DFT results

Zr2Nb(001) slab (P4/nmm, #129), 11.3 Å film / optPBE-vdW / work function Φ 3.55 eV